DFT (r2SCAN) predicts that Li3CrI6 [C2/m] has a magnetisation μ_0M computed with the r²SCAN functional of 0.12 T.